Task: estimate the PBEsol on HSE06 geometries result for a Ge dangling bond (backed by two Si and one Ge) (charge +1; 1.8 Å into the Si0.75Ge0.25 from the interface; nearest its centre are Ge at 0.0 Å, Si at 2.3 Å and Ge at 2.4 Å) in a stack of SiO₂/Si₀.₇₅Ge₀.₂₅(001) stack (unstrained substrate) (remark: atoms' shifts narrowly missed their lab check; one small model of the interface; the alloy is an ordered stand-in).
Answer: initial-state Ge 2p binding-energy shift caused by the defect (one atom 0.0 Å from the defect's centre) 1.29 eV, initial-state Si 2p binding-energy shift caused by the defect (one atom 2.3 Å from the defect's centre) 0.64 eV, initial-state Ge 2p binding-energy shift caused by the defect (one atom 2.4 Å from the defect's centre) 0.56 eV, initial-state Si 2p binding-energy shift caused by the defect (one atom 2.4 Å from the defect's centre) 0.51 eV, initial-state O 1s binding-energy shift caused by the defect (one atom 3.1 Å from the defect's centre) 0.51 eV and initial-state Si 2p binding-energy shift caused by the defect (one atom 3.1 Å from the defect's centre) 0.48 eV

Task: estimate the PBEsol on HSE06 geometries result for a Ge dangling bond (backed by three Ge) (charge -1; 1.3 Å into the Ge from the interface; nearest its centre are Ge at 0.0 Å, Ge at 2.5 Å and Ge at 2.5 Å) in a stack of GeO₂/Ge(001) (remark: atoms' shifts narrowly missed their lab check; one small model of the interface).
Answer: initial-state Ge 2p binding-energy shift caused by the defect (one atom 4.1 Å from the defect's centre) -0.20 eV